We ran HSE06 on AgBiO$_{2}$ (#11) and found that its calculated bandgap is 2.22 eV. When C$_{11}$H$_{9}$CeN$_{2}$O$_{7}$ (#2) is calculated with r²SCAN+rVV10, the E_above_hull is 151 meV atom⁻¹, the cohesive energy is 5.43 eV/atom and the crystallographic density D$_{x}$ is 2.22 g/cm^3. When AcGaS3 (C2/m) is calculated with r²SCAN+rVV10, the Ga 4s orbital occupancy per atom is 0.9, the mean energy of the filled gallium 4s states measured from the valence band edge is -7.52 eV, the Ga 4p orbital occupancy per atom is 1.7, the Ac 6d orbital occupancy per atom is 1.7, the Ac 5f orbital occupancy per atom is 0.5 and the mean energy of the filled actinium 5f states measured from the valence band edge is -2.98 eV. When Pd$_{4}$ScZn$_{3}$ (#166) is calculated with r²SCAN, the average Bader volume per Sc atom is 9.8 Å3, the average Bader volume per Pd atom is 18.2 Å3 and the average Bader volume per Zn atom is 12.0 Å3. We ran r²SCAN on Bi$_{2}$Hf$_{3}$RhZr$_{3}$ (#189) and found that its unscreened Drude plasma frequency ħω_p is 3.29 eV, its lowest unscreened intraband plasma energy over electric-field directions is 1.78 eV, its energy of the lowest-lying plasmon is 16.64 eV, its solar absorptance of an opaque sample is 45 %, its daylight transmittance of a 10 nm film is 23 % and its spectral extent of optical hyperbolicity is 0.00 eV. We ran r²SCAN on Al$_{4}$IrRhY$_{2}$ (#38) and found that its abs. cross section per particle volume (small sphere in water, 400–700 nm) is 19 μm²/μm³ and its abs. cross section per particle volume (small sphere in water, 700–1350 nm) is 6.1 μm²/μm³. We ran r²SCAN+rVV10 on Au$_{2}$Br$_{9}$Cs$_{3}$Pd (#164) and found that its DOS at the Fermi level is 0.22 per eV per atom. We ran r²SCAN on Mn4Co11Ge5 (R-3m) and found that its ρλ figure of merit along the worst transport axis is 17.8 ×10⁻¹⁶ Ω m² and its degree of transport spin polarisation is 95 %.